| Compound | Space group | System | Theory | Remark | Result |
|---|---|---|---|---|---|
| Ti5Ag3 | P4/mmm | - | DFT (PBEsol) | - | softest optical mode frequency at q = 0 (negative if unstable) 62.69 cm⁻¹ |
| LaLuO3 (lanthanum lutetium oxide) | P3m1, #156 | -0.75% uniaxial strain along [11-20] | PET-OMAD-S (machine-learned potential) | doubtful: it relaxed to a cell whose proportions differ from the given one's by over 8% | total energy per atom referenced to zero strain 0.532 meV/atom; uniaxial stress (tension positive) -1.360 GPa |